{"formula": "Al5As2Sb3", "sg": "R3m, #160", "xc": "HSE06", "computed largest energy gap near the Fermi level [eV]": 1.270, "computed gap between the highest occupied and lowest unoccupied levels [eV]": 1.270}
{"formula": "Tl2ReCl6", "sg": "Fm-3m, #225", "case": "(111) slab, film thickness 5.6 Å", "xc": "r2SCAN", "remark": "not the ground state", "magnetic moment [μB/atom]": 0.3}